Computed values

Crystal & Space group & System & Method & Remark & Result \\
\hline
Mo1 Si2 & I4/mmm, No. 139 & freestanding 0.56-nm-diameter nanowire oriented along the [100] direction, longitudinal transport at 300 K, one 6-atom Mo$_{2}$Si$_{4}$ unit per period & RPBE on rescaled r²SCAN geometries & not checked against measurements; partly reconstructed from the ideal cut; gapped, so only thermal carriers conduct and the value is very unsure & conductance in the ballistic limit 1.07 G₀; Sharvin conductance per unit area 0.326 ×10¹⁵ S/m²; ballistic conductance per unit area normalised by its bulk value 2.93; σ/σ$_{bulk}$ (same constant τ) 1.94 \\
MoP & P-6m2 & free-standing 1.18 nm diameter [0001] nanowire, 24 atoms per repeat, as Mo12P12, 300 K, current along the wire & PBEsol on rescaled r²SCAN geometries & not checked against measurements & conductance in the ballistic limit 10.5 G₀; Sharvin conductance per unit area 0.756 ×10¹⁵ S/m²; ballistic conductance per unit area normalised by its bulk value 0.997; σ/σ$_{bulk}$ (same constant τ) 0.610 \\
Al1 Ni1 & Pm$\bar{3}$m, No. 221 & freestanding 1.15-nm-diameter nanowire oriented along the [110] direction, longitudinal transport at 300 K, one 36-atom Al$_{18}$Ni$_{18}$ unit per period & PBEsol on rescaled r²SCAN geometries & not checked against measurements; functionals differ widely on its moments; its moments gain little, and may vanish with more k-points & conductance in the ballistic limit 11.9 G₀; Sharvin conductance per unit area 0.882 ×10¹⁵ S/m²; ballistic conductance per unit area normalised by its bulk value 0.855; σ/σ$_{bulk}$ (same constant τ) 0.444 \\
Ni2Si & Pnma & free-standing 0.47 nm diameter [010] nanowire, 6 atoms per repeat, as Ni4Si2, 300 K, current along the wire & PBEsol on rescaled r²SCAN geometries & not checked against measurements & ballistic Landauer conductance at μ − E$_{F}$ = -0.2 eV 3.93 G₀; ballistic Landauer conductance at μ − E$_{F}$ = -0.1 eV 4.00 G₀; ballistic Landauer conductance at μ − E$_{F}$ = +0.1 eV 4.00 G₀; ballistic Landauer conductance at μ − E$_{F}$ = +0.2 eV 4.00 G₀ \\
PtSi & Pnma & free-standing 0.86 nm diameter [010] nanowire, 14 atoms per repeat, as Pt7Si7, 300 K, current along the wire & PBEsol + non-self-consistent spin-orbit coupling on rescaled r²SCAN geometries & not checked against measurements; partly reconstructed from the ideal cut & ballistic Landauer conductance at μ − E$_{F}$ = -0.2 eV 4.46 G₀; ballistic Landauer conductance at μ − E$_{F}$ = -0.1 eV 3.34 G₀; ballistic Landauer conductance at μ − E$_{F}$ = +0.1 eV 3.26 G₀; ballistic Landauer conductance at μ − E$_{F}$ = +0.2 eV 3.93 G₀ \\
PtAl & P213 & free-standing 1.2 nm diameter [110] nanowire, 54 atoms per repeat, as Al27Pt27, 300 K, current along the wire & PBEsol on rescaled r²SCAN geometries & not checked against measurements & conductance in the ballistic limit 3.15 G₀; Sharvin conductance per unit area 0.216 ×10¹⁵ S/m²; ballistic conductance per unit area normalised by its bulk value 1.06; σ/σ$_{bulk}$ (same constant τ) 0.392 \\
Al1 Ru1 & Pm$\bar{3}$m, No. 221 & freestanding 0.49-nm-diameter nanowire oriented along the [110] direction, longitudinal transport at 300 K, one 6-atom Al$_{3}$Ru$_{3}$ unit per period & r2SCAN & not checked against measurements; partly reconstructed from the ideal cut; magnetic here, unlike the bulk, perhaps spuriously; functionals differ widely on its moments; its moments gain little, and may vanish with more k-points & ballistic Landauer conductance at μ − E$_{F}$ = -0.2 eV 0.902 G₀; ballistic Landauer conductance at μ − E$_{F}$ = -0.1 eV 1.48 G₀; ballistic Landauer conductance at μ − E$_{F}$ = +0.1 eV 1.11 G₀; ballistic Landauer conductance at μ − E$_{F}$ = +0.2 eV 2.01 G₀ \\
P1 Ta1 & I4$_{1}$md, No. 109 & freestanding 0.92-nm-diameter nanowire oriented along the [110] direction, longitudinal transport at 300 K, one 20-atom Ta$_{10}$P$_{10}$ unit per period & RPBE on rescaled r²SCAN geometries & not checked against measurements & conductance in the ballistic limit 3.26 G₀; Sharvin conductance per unit area 0.372 ×10¹⁵ S/m²; ballistic conductance per unit area normalised by its bulk value 6.97; σ/σ$_{bulk}$ (same constant τ) 5.21 \\